Simulation summary

compound; space group; case; experimental value; method; remark; result
monoclinic Ga7P2As3Sb2; Cm; 0.5 GPa; -; DFT (PBEsol); -; "strong-absorption edge at α = 10 × 10⁴ cm⁻¹ 1.741 eV; R(589 nm) 43.28 %; optical constant n at 589 nm 4.385; k (589 nm) 1.387; optical constant n at 193 nm 0.971; k (193 nm) 2.548"
tetragonal K2HfBr5I; I4mm; -; -; M11; -; "strong-absorption edge at α = 10 × 10⁴ cm⁻¹ 8.858 eV; R(589 nm) 5.893 %; optical constant n at 589 nm 1.641; k (589 nm) 0.000; optical constant n at 193 nm 1.786; k (193 nm) 0.000"
CaPb4S5; I4/m; -; -; TM; -; "strong-absorption edge at α = 10 × 10⁴ cm⁻¹ 1.918 eV; R(589 nm) 39.53 %; optical constant n at 589 nm 4.265; k (589 nm) 0.704; optical constant n at 193 nm 1.200; k (193 nm) 2.049"
tetragonal SrSnO3; -; under uniaxial strain of -3.6% in the [110] direction; -; r2SCAN meta-GGA; -; "strong-absorption edge at α = 10 × 10⁴ cm⁻¹ 4.278 eV; R(589 nm) 11.25 %; optical constant n at 589 nm 2.009; k (589 nm) 0.000; optical constant n at 193 nm 2.301; k (193 nm) 0.324"
rhombohedral Ba3ZnSe4; R-3c; under uniaxial strain of +1.6% in the [0001] direction; -; r2SCAN meta-GGA; -; "strong-absorption edge at α = 10 × 10⁴ cm⁻¹ 3.361 eV; R(589 nm) 18.47 %; optical constant n at 589 nm 2.507; k (589 nm) 0.001; optical constant n at 193 nm 2.038; k (193 nm) 2.010"
tetragonal Cs4TaNb3N8; P-4; -; -; HSE06 hybrid DFT; -; "strong-absorption edge at α = 10 × 10⁴ cm⁻¹ 2.942 eV; R(589 nm) 21.06 %; optical constant n at 589 nm 2.697; k (589 nm) 0.000; optical constant n at 193 nm 2.264; k (193 nm) 0.736"
KBiTi2O6; R3; -; -; revTPSS; -; "strong-absorption edge at α = 10 × 10⁴ cm⁻¹ 3.270 eV; R(589 nm) 21.77 %; optical constant n at 589 nm 2.749; k (589 nm) 0.000; optical constant n at 193 nm 1.915; k (193 nm) 1.696"
andalusite (Al2SiO5); -; 16 GPa; Al2SiO5 (andalusite, Pnnm) at ambient pressure: refractive index = 1.63 (mean of principal indices); mBEEF; -; "strong-absorption edge at α = 10 × 10⁴ cm⁻¹ 8.783 eV; R(589 nm) 5.461 %; optical constant n at 589 nm 1.610; k (589 nm) 0.000; optical constant n at 193 nm 1.756; k (193 nm) 0.008"
cubic Ag3PO4; -; under uniaxial strain of +1.6% in the [001] direction; unstrained Ag3PO4 (cubic H2_1, P-43n): refractive index = 1.975 (at 589 nm); sX-LDA; -; "strong-absorption edge at α = 10 × 10⁴ cm⁻¹ 4.936 eV; R(589 nm) 10.18 %; optical constant n at 589 nm 1.937; k (589 nm) 0.022; optical constant n at 193 nm 2.319; k (193 nm) 0.493"
AgGaSO; C2; -; -; r²SCAN+D4; doubtful: a label or description may not fit the structure that was computed; "strong-absorption edge at α = 10 × 10⁴ cm⁻¹ 2.975 eV; R(589 nm) 19.39 %; optical constant n at 589 nm 2.561; k (589 nm) 0.171; optical constant n at 193 nm 2.173; k (193 nm) 1.251"
trigonal BaTaSbO6; P312; -; -; r2SCAN meta-GGA; -; "strong-absorption edge at α = 10 × 10⁴ cm⁻¹ 4.545 eV; R(589 nm) 10.76 %; optical constant n at 589 nm 1.976; k (589 nm) 0.000; optical constant n at 193 nm 1.885; k (193 nm) 0.801"
orthorhombic Cs3H2F; Immm; -; -; GW (G₀W₀@PBEsol); -; "strong-absorption edge at α = 10 × 10⁴ cm⁻¹ 5.343 eV; R(589 nm) 5.317 %; optical constant n at 589 nm 1.599; k (589 nm) 0.000; optical constant n at 193 nm 1.667; k (193 nm) 0.457"
orthorhombic AlWN3; Pmc2_1; -; -; SG4; -; "strong-absorption edge at α = 10 × 10⁴ cm⁻¹ 1.845 eV; R(589 nm) 29.39 %; optical constant n at 589 nm 3.101; k (589 nm) 0.865; optical constant n at 193 nm 2.196; k (193 nm) 1.549"
orthorhombic CSe; Pnma; 0.5 GPa; -; SCAN0; -; "strong-absorption edge at α = 10 × 10⁴ cm⁻¹ 4.901 eV; k (589 nm) 0.000"
Mg2Hg3Te5; I-4m2; -; -; r2SCAN meta-GGA; -; "strong-absorption edge at α = 10 × 10⁴ cm⁻¹ 1.842 eV; R(589 nm) 33.73 %; optical constant n at 589 nm 3.496; k (589 nm) 0.942; optical constant n at 193 nm 1.786; k (193 nm) 2.167"
monoclinic Ga4Al2N5P; Cm; 6 GPa; -; r2SCAN meta-GGA; -; "strong-absorption edge at α = 10 × 10⁴ cm⁻¹ 3.905 eV; R(589 nm) 19.53 %; optical constant n at 589 nm 2.583; k (589 nm) 0.027; optical constant n at 193 nm 2.883; k (193 nm) 1.458"